Simulation summary

formula	space group	system	theory	bulk modulus [GPa]
Y5BSe4	I4/m, No. 87	-	GGA-PBEsol	83
In3Ga2N2As3	Cm	-	MACE-MPA-0 (machine-learned potential)	66
VNb2WSe8	Pmm2, No. 25	-	r²SCAN+D3(BJ)	47
BiN2F5	Immm, No. 71	-	rev-vdW-DF2	15
CuNbO3	P21/c	-	MACE-MPA-0+D3(BJ) (machine-learned potential)	158
Hg2MgSeTe2	P3m1, No. 156	on the lattice of Hg2CdSeTe2	r²SCAN	37
Ba4SbTe2I	Cmme	-	PET-OMat-S (machine-learned potential)	25
Ti2MoPd	P4/mmm	-	MACE-MPA-0 (machine-learned potential)	154
Sr2CdSb2	Cmc21, No. 36	-	r²SCAN	34
Pt3PdFe4	P4mm	-	PET-OMat-S (machine-learned potential)	180
TiMnAu6	C2/m, No. 12	-	r²SCAN	151
Zr3W2	I4/mmm, No. 139	-	HSE06	111